First-principles data

Compound & Case & Theory & Result \\
\hline
gaseous MgPhCl⁻ & doublet, anion of: chloro(phenyl)magnesium & ωB97X-D3(BJ) & Mg–C distance (center to ligand) 2.152 Å; distance between Mg and Cl 2.315 Å; angle subtended at Mg by C and Cl 113 deg \\
the gas-phase ligand exchange MgCp2 + AlH3 → MgHCp + AlH2Cp & - & ωB97X-D3(BJ) & reacting Mg-C bond length in reactant 1 2.32 Å; MBO(Mg–C) for the reacting bond in the first reactant 1.33; Mg partial charge in the first reactant (Hirshfeld scheme) 0.49 e; d(Al–H) of the reacting bond in the second reactant 1.59 Å; Mayer bond order of the reacting Al-H bond in the second reactant 0.95; Al Hirshfeld charge (reactant 2) 0.49 e \\